DFT results

1. ordered Sr0.5Ca1.5CuO3 (space group Cm, #8): r2SCAN vibrational contribution to the free energy at 50 K 54 meV atom⁻¹, vibrational contribution to the free energy at 100 K 53 meV atom⁻¹, vibrational contribution to the free energy at 200 K 43 meV atom⁻¹, vibrational contribution to the free energy at 298 K 25 meV atom⁻¹, vibrational contribution to the free energy at 600 K -70 meV atom⁻¹, vibrational contribution to the free energy at 1000 K -253 meV atom⁻¹
2. O3-NaCoO2 (space group R-3m): r²SCAN+U vibrational contribution to the free energy at 50 K 75 meV atom⁻¹, vibrational contribution to the free energy at 100 K 75 meV atom⁻¹, vibrational contribution to the free energy at 200 K 69 meV atom⁻¹, vibrational contribution to the free energy at 298 K 58 meV atom⁻¹, vibrational contribution to the free energy at 600 K -12 meV atom⁻¹, vibrational contribution to the free energy at 1000 K -159 meV atom⁻¹
3. NdRbSe2 (space group R-3m, #166): r²SCAN+rVV10 vibrational contribution to the free energy at 50 K 19 meV atom⁻¹, vibrational contribution to the free energy at 100 K 13 meV atom⁻¹, vibrational contribution to the free energy at 200 K -15 meV atom⁻¹, vibrational contribution to the free energy at 298 K -54 meV atom⁻¹, vibrational contribution to the free energy at 600 K -218 meV atom⁻¹, vibrational contribution to the free energy at 1000 K -496 meV atom⁻¹
4. Cu2MnTe2 (space group F-43m): r2SCAN vibrational contribution to the free energy at 50 K 21 meV atom⁻¹, vibrational contribution to the free energy at 100 K 14 meV atom⁻¹, vibrational contribution to the free energy at 200 K -13 meV atom⁻¹, vibrational contribution to the free energy at 298 K -51 meV atom⁻¹, vibrational contribution to the free energy at 600 K -214 meV atom⁻¹, vibrational contribution to the free energy at 1000 K -489 meV atom⁻¹